Computed values

hydroxylated monoclinic HfO2(001), with 7.6 bridging OH per nm², after replacing 1.9 OH per nm² by Cl, reaction OH(surface) + 1/2 Cl2(g) → Cl(surface) + 1/2 O2(g) + 1/2 H2(g), 1.05 nm² cell / r2SCAN+rVV10 (remark: not checked against measurements) / mean reaction energy (from zero up to this coverage): 1.53 eV
Mo(110) (clean surface), reaction OctPO3H2 → C8H18O3P* + H* (by C-H scission; OctPO3H2 = octylphosphonic acid), 1.54 nm² surface unit cell / RPBE//r2SCAN+rVV10 (remark: not checked against measurements) / reaction energy (from the separated reactants to the adsorbed products): 0.04 eV
bare a-InGaZnO4, C atom (in CH3; bonded to 3 H, and to 2 Zn of the surface) of the adsorbed product of the step AlMe2* → AlMe* + Me* (earlier: AlMe3 monomer dissociates at its bond to Me), adsorbed at a surface density of 0.86 × 10¹⁴ per cm² / r2SCAN ΔSCF on r2SCAN+rVV10 geometries (remark: not checked against measurements; one small patch, and a learned potential made the glass; the product may have lower forms) / core-level C 1s binding-energy shift (relative to C bonded to 3 H and Al in gaseous AlMe3): 0.56 eV / initial-state part of the C 1s shift (relative to C bonded to 3 H and Al in gaseous AlMe3): 2.16 eV / final-state (screening) part of the C 1s shift (relative to C bonded to 3 H and Al in gaseous AlMe3): -1.60 eV
elementary step SiHCl3* → SiCl3* + H* over the silicon-terminated (021) facet of C49-phase TiSi2 (axis convention a < c < b) / harmonic transition-state theory on RPBE//rev-vdW-DF2 / log10 of the backward rate constant in s⁻¹ (300 °C, per site at unit coverages): 3.9 / log10 of the reaction probability per collision from the gas (300 °C): -10.2
H-covered Ge(110), reaction AsH3(g) + H* → AsH2* + H2(g) (exchange with a surface group; the two bonds swap partners) at a surface Ge atom, 1.36 nm² cell / transition-state theory on RPBE//r2SCAN+rVV10 (remark: not checked against measurements) / log10 of the rate of crossing the barrier in s⁻¹ (from the gas at 1 Torr, per free site, 300 °C): -14.3 / log10 of the rate of crossing the barrier in s⁻¹ (from the gas at 1 Torr, per free site, 400 °C): -11.7 / log10 of the rate of crossing the barrier in s⁻¹ (from the gas at 1 Torr, per free site, 500 °C): -9.7
a Si dangling bond (backed by three C) with added SH near the interface of SiO2 on the polar faces of 4H-SiC, 0.8 Å into the 4H-SiC from interface 1, the Si face, (0001), of 4H-SiC against SiO2 / HSE (remark: one site in one model; the site was built around H, so may be tight; a lower structure may be missing; the passivant also bonds to other atoms; not checked against measurements) / passivation reaction energy (negative if exothermic) exchanging atoms with orthorhombic S8 and H2 molecules (Fermi level at mid-gap of 4H-SiC): -0.21 eV / passivation reaction energy (negative if exothermic) from H2S, releasing 1/2 H2 (Fermi level at mid-gap of 4H-SiC): 0.22 eV
θ-TaN(0001), with a full layer of NH in the places of the next N, Hf atom (in Cl3Hf; bonded to 3 Cl, and to 3 N of the surface) of the adsorbed product of the step N-H* + HfCl4 → N-HfCl3* + HCl, adsorbed at a surface density of 1.12 × 10¹⁴ per cm² / PBEsol ΔSCF on r2SCAN+rVV10 geometries (remark: its lab check passed, but had no case like this; an idealized termination; the slab is probably too thin, so it may be 0.4 eV off; its calibration, in a metal, may not carry over; the product may have lower forms; less sure for a transition metal in a compound) / core-level Hf 4f7/2 binding energy (from the Fermi level, calibrated to one measured line): 15.36 eV
vacancy-compensated Hf-doped rocksalt AlN (Hf on 6.25% and vacancies on 2.08% of all cation sites), zero external stress, random alloy modelled by one Al44Hf3N48 SQS / LDA (remark: not checked against measurements) / lattice constant a: 4.057 Å